DFT results

We ran r2SCAN on LaYCo2 in Amm2, orthorhombic and found that its C11 is 94.6 GPa, its C12 is 38.9 GPa, its C13 is 35.5 GPa, its C22 is 93.3 GPa, its C23 is 43.2 GPa and its C33 is 40.8 GPa.
When LaNiAuAl5 in Imm2, orthorhombic is calculated with r2SCAN, the C11 is 180 GPa, the C12 is 72.6 GPa, the C13 is 49.2 GPa, the C22 is 184 GPa, the C23 is 66.0 GPa and the C33 is 182 GPa.
We ran r2SCAN on IrPdCuGa in F-43m, cubic and found that its C11 is 264 GPa, its C12 is 190 GPa and its C44 is 109 GPa.
We ran r2SCAN+rVV10 on Rb2Si2S5 in C2/c, monoclinic and found that its C11 is 32.1 GPa, its C12 is 12.6 GPa, its C13 is 13.2 GPa, its C22 is 30.5 GPa, its C23 is 12.3 GPa and its C33 is 30.4 GPa.
We ran r2SCAN+rVV10 on C6H6Cl2FeN2S2 in C2/c, monoclinic and found that its C44 is 3.5 GPa, its C55 is 18.0 GPa, its C66 is 3.7 GPa, its C15 is -11.7 GPa, its C25 is 2.1 GPa and its C35 is -2.9 GPa.
We ran r2SCAN+rVV10 on La6GeP2Se3 in C2/m, monoclinic and found that its C44 is 72.7 GPa, its C55 is 35.2 GPa, its C66 is 30.7 GPa, its C15 is 20.2 GPa, its C25 is -10.3 GPa and its C35 is -7.7 GPa.
We ran r2SCAN+rVV10 on PN4H8Cl in Pbcn and found that its C44 is 5.9 GPa, its C55 is 12.8 GPa and its C66 is 3.4 GPa.
When Ba3Bi2 in P-3m1, trigonal is calculated with r2SCAN+rVV10, the C11 is 45.8 GPa, the C12 is 23.7 GPa, the C13 is 16.9 GPa, the C33 is 36.4 GPa, the C44 is 14.8 GPa and the C14 is -3.0 GPa.
We ran r2SCAN on V2Mo13 in P-1, triclinic and found that its C45 is -9.8 GPa, its C46 is -19.9 GPa and its C56 is -4.5 GPa.
We ran r2SCAN+rVV10 on ZrCl2 in P-1, triclinic and found that its C45 is 2.8 GPa, its C46 is -0.3 GPa and its C56 is -1.6 GPa.
When defect stannite ZnIn2Se4 in I-42m, tetragonal is calculated with r2SCAN+rVV10, the C11 is 54.5 GPa, the C12 is 32.6 GPa, the C13 is 31.0 GPa, the C33 is 54.6 GPa, the C44 is 28.8 GPa and the C66 is 31.4 GPa.
We ran r2SCAN on SrCu4Al6 in P-6m2 and found that its C11 is 160 GPa, its C12 is 67.2 GPa, its C13 is 56.1 GPa, its C33 is 184 GPa and its C44 is 69.9 GPa.
We ran r2SCAN on Sc2IrAgGa4 in Amm2, orthorhombic and found that its C11 is 149 GPa, its C12 is 110 GPa, its C13 is 74.0 GPa, its C22 is 194 GPa, its C23 is 78.4 GPa and its C33 is 206 GPa.
When Nb2V3W in R-3m, rhombohedral is calculated with r2SCAN, the C11 is 307 GPa, the C12 is 163 GPa, the C13 is 166 GPa, the C33 is 336 GPa, the C44 is 79.2 GPa and the C14 is 8.4 GPa.
We ran r2SCAN on Cu3Al in Immm and found that its C11 is 162 GPa, its C12 is 150 GPa, its C13 is 143 GPa, its C22 is 166 GPa, its C23 is 135 GPa and its C33 is 178 GPa.
We ran r2SCAN on Pt4Ag5 in Cm, monoclinic and found that its C46 is 13.0 GPa.
When La2ScPd3Sn4 in P-4m2, tetragonal is calculated with r2SCAN, the C11 is 124 GPa, the C12 is 57.8 GPa, the C13 is 80.0 GPa, the C33 is 121 GPa, the C44 is 27.8 GPa and the C66 is 34.8 GPa.
We ran r2SCAN on Zr4MnRh3 in P4/mmm and found that its C11 is 180 GPa, its C12 is 131 GPa, its C13 is 108 GPa, its C33 is 208 GPa, its C44 is 45.9 GPa and its C66 is 49.6 GPa.
When MnTiO3 in C2/m, monoclinic is calculated with r2SCAN+U, the C46 is -2.6 GPa.
We ran r2SCAN+U on Sr3CaNi2W2O12 in P1 and found that its C24 is 1.5 GPa, its C25 is -0.4 GPa, its C26 is 6.0 GPa, its C34 is -1.7 GPa, its C35 is 1.0 GPa and its C36 is 5.5 GPa.
We ran r2SCAN on NiRhB in C2/m, monoclinic and found that its C11 is 304 GPa, its C12 is 242 GPa, its C13 is 198 GPa, its C22 is 329 GPa, its C23 is 255 GPa and its C33 is 323 GPa.
We ran r2SCAN on BaPd3Sn2 in P6mm, hexagonal and found that its C11 is 105 GPa, its C12 is 59.8 GPa, its C13 is 78.9 GPa, its C33 is 149 GPa and its C44 is 34.0 GPa.
When PtBr3 in R-3 is calculated with r2SCAN+rVV10, the C15 is 3.0 GPa.
We ran r2SCAN+rVV10 on C28H28CdCl2N8 in P-1, triclinic and found that its C11 is 29.7 GPa, its C12 is 12.3 GPa, its C13 is 16.7 GPa, its C22 is 21.1 GPa, its C23 is 11.4 GPa and its C33 is 25.9 GPa.
When BiScO3 in Pnma, orthorhombic is calculated with r2SCAN, the C11 is 219 GPa, the C12 is 81.5 GPa, the C13 is 55.6 GPa, the C22 is 192 GPa, the C23 is 39.4 GPa and the C33 is 147 GPa.
When InO(OH) in Pmn21 is calculated with r2SCAN, the C11 is 255 GPa, the C12 is 80.7 GPa, the C13 is 89.7 GPa, the C22 is 192 GPa, the C23 is 94.4 GPa and the C33 is 224 GPa.
We ran r2SCAN on Ti3O3N2 in Cm and found that its C44 is 130 GPa, its C55 is 88.0 GPa, its C66 is 54.3 GPa, its C15 is 7.2 GPa, its C25 is 3.3 GPa and its C35 is -1.3 GPa.
When BaMgSe2 in Cmcm, orthorhombic is calculated with r2SCAN+rVV10 (remark: elastically unstable), the C11 is 93.4 GPa, the C12 is 39.5 GPa, the C13 is 21.6 GPa, the C22 is 80.2 GPa, the C23 is 24.4 GPa and the C33 is 62.7 GPa.
When Ba2LaMnSe5 in Cmc2_1, orthorhombic is calculated with r2SCAN+rVV10, the C44 is 12.5 GPa, the C55 is 30.4 GPa and the C66 is 22.3 GPa.
When CaY3Ag4 in P4/mmm, tetragonal is calculated with r2SCAN, the C11 is 91.1 GPa, the C12 is 45.9 GPa, the C13 is 46.0 GPa, the C33 is 90.2 GPa, the C44 is 28.2 GPa and the C66 is 31.1 GPa.
We ran r2SCAN on BiTa3O9 in P21/m and found that its C11 is 248 GPa, its C12 is 40.9 GPa, its C13 is 105 GPa, its C22 is 317 GPa, its C23 is 19.3 GPa and its C33 is 203 GPa.
When Sr3Pd3Ga in C2/m, monoclinic is calculated with r2SCAN, the C46 is 2.5 GPa.